Simulation summary

Calculations on Fe5Al6 (space group Immm) (+1% biaxial strain in the (010) plane) with r²SCAN yield a magnetic moment of 0.70 μB/atom.
Calculations on Pd3Pt2Fe3 (space group R-3m) with LDA (remark: not the ground state) yield a magnetic moment of 1.32 μB/atom.
With PBEsol+SOC, we obtain for Sn₂ZnNiU₂ (space group No. 187) (ε_biax = +3% in the (0001) plane) a magnetic moment of 0.79 μB/atom.
With MS2, we obtain for CoPd₂Ti (space group No. 123) (in the unit cell of HfPd₂Co) (remark: doubtful) a magnetic moment of 0.21 μB/atom.
With r²SCAN, we obtain for Mn₂CaSb₂ (space group No. 164) (+3% biaxial (0001) strain at constant perpendicular cell length) (remark: not the ground state) a magnetic moment of 1.80 μB/atom.
With LDA, we obtain for GaFe (space group Pm-3m) a magnetic moment of 0.30 μB/atom.
With r²SCAN, we obtain for post-perovskite iron(III) oxide (space group No. 63) (ε_biax = -0.8% in the (001) plane) a magnetic moment of 1.98 μB/atom. As measured, unstrained Fe2O3 (maghemite) has a saturation moment per atom of 0.476 μB (powder).
With GGA-PBEsol, we obtain for Co5Ni (space group Cmmm) a magnetic moment of 1.45 μB/atom.
Calculations on Pt₉Fe₂Mn (space group No. 123) with HSE03 (remark: not the ground state) yield a magnetic moment of 1.30 μB/atom.
With r²SCAN, we obtain for TaMnIrNi (space group Pmmm) (on the lattice of VMnIrNi) a magnetic moment of 0.68 μB/atom.
With LAK, we obtain for FeBr₃ (iron(III) bromide) (space group No. 148) (under 1 GPa pressure) a magnetic moment of 0.00 μB/atom.
Calculations on Mn₂SSe (space group No. 141) (in the unit cell of Mg₂SSe) with TM yield a magnetic moment of 2.41 μB/atom.